DFT results

1T-CrSe2
functional: hybrid DFT (HSE06)
total magnetic moment per atom: 0.82 Bohr magnetons per atom

Sc4C2SSe(11-20) surface (P-6m2), 8.6 Å thick
functional: DFT-LDA
conduction band minimum below the vacuum level: 4.22 eV

HfTiNi2Cu2In2 (P-4m2), Sn_{In} (site 1 of 2), site fraction 1/8
functional: r²SCAN+SOC
density of states within about 0.4 eV of the Fermi energy: 0.409 states/eV per atom

Ti5C3P2 (R-3m), O_{C} (site 1 of 2), site fraction 1/12
functional: DFT (PBEsol)
density of states within about 0.4 eV of the Fermi energy: 0.421 states/eV per atom

InAlPAs (I212121), neutral P vacancy, 32-atom cell
functional: B3LYP
calculated ε(lowest unoccupied) − ε(highest occupied): 0.000 eV

MnP-type IrSi(010) surface (Pnma), 9.7 Å thick
functional: DFT (r2SCAN)
density of states within about 0.2 eV of the Fermi energy: 0.498 states/eV per atom

Zr4MoIr3 (I4/mmm), Ru_{Ir} (site 2 of 2), site fraction 1/12
functional: AM05
density of states within about 0.4 eV of the Fermi energy: 0.496 states/eV per atom

In2PAs (Pmc2_1)
functional: DFT (r2SCAN)
lattice parameter a: 4.236 Å
b: 7.341 Å
lattice constant c: 6.960 Å

La2Zr3Zn2, (11-20)-cut slab, about 8 Å thick, orientation given in the ordered crystal's axes, with lutetium in place of the outermost lanthanum
functional: DFT (PBEsol)
density of states within about 0.2 eV of the Fermi energy: 1.177 states/eV per atom

Sr3Zn3Al (P-1), neutral V_{Zn} (next to 1 Al and 1 Zn), 28-atom supercell, elemental reference states
functional: MACE-MPA-0 (machine-learned potential)
defect formation enthalpy ΔH_f: 0.71 eV

MgZnSi2P4 (I-4), In_{Zn}, site fraction 1/5
functional: DFT (r2SCAN)
lattice parameter a: 5.552 Å
lattice constant c: 10.44 Å
average distance from the impurity site to the 4 nearest atoms: 2.554 Å
ΔV/V (per-atom volumes): 0.982 %

SiO2 (P2_12_12_1)
functional: DFT (r2SCAN)
direction-averaged hole mass m_h (harmonic mean): 1.857 mₑ

Mg3Y3Au2Ag (P-62m)
functional: rMS-RPBEl
heat of formation: -0.63 eV/atom

NdSbTe (P4/nmm), (001) surface, 9.2 Å film
functional: DFT (PBEsol)
average nearest-neighbor distance: 3.130 Å
slab thickness d between the centres of the outermost atoms: 6.841 Å
minimum atomic pair distance r_min: 3.048 Å

CaAuBiSe3(010) surface (P2_1/m), 8.1 Å thick
functional: HSEsol
conduction band minimum below the vacuum level: 3.73 eV

TaW2Mo (Immm), neutral W_{Ta}, 36 atoms/cell
functional: N12
density of states within about 0.4 eV of the Fermi energy: 0.442 states/eV per atom